DFT results

## amorphous InGaZnO₄ generated with a cooling rate of 270 K/ps, O atom (bonded to 1 In, 1 Ga and 1 Zn; to 2 In, 1 Ga and 1 Zn without the defect; 2.36 Å from the defect) at an O vacancy holding two H (charge +2; as one H on metal and a hydroxyl; the missing O was bonded to 2 Ga and 1 Zn; nearest metals Ga at 1.8 Å, Zn at 1.9 Å, Ga at 2.4 Å, In at 2.8 Å and Zn at 3.6 Å)
LAK on r2SCAN geometries results
remark: such values missed their lab check; a learned potential made the glass; includes a lasting rearrangement of the glass
¹⁷O quadrupolar coupling constant C_Q: 3.79 MHz